crystal; space group; theory; remark; energy of formation [eV/atom]
Al2GaP3; P3m1, no. 156; PET-OMat-S (machine-learned potential); -; -0.6
Pb6SiO8; F-43m; SevenNet-0 (machine-learned potential); -; -1.5
C2P2Sc3V; P-3m1, no. 164; r2SCAN+SOC; doubtful: it includes the strain energy of another functional's geometry; -0.9
TaCu2; I4/mmm; optB88-vdW; -; 0.1
ZrPd5Ga; P4/mmm; r²SCAN; -; -0.8
Re2U; Cmcm, no. 63; LDA; -; 0.1
Be3Cd2Te5; I-4m2, no. 119; PBEsol; -; -0.3
AlPdPt2; P4/mmm, no. 123; RPA@PBEsol; doubtful: it includes the strain energy of another functional's geometry; -0.7
Cd4PbSe5; I-4, no. 82; PBEsol; -; -0.5
SrCa3Ir2Ag2N2; Fmmm; OFR2; doubtful: it includes the strain energy of another functional's geometry; -0.6
CdRuGa; Cmcm; r²SCAN; -; 0.0
Pt4S; P-421c, no. 114; rev-vdW-DF2; doubtful: it includes the strain energy of another functional's geometry; 0.1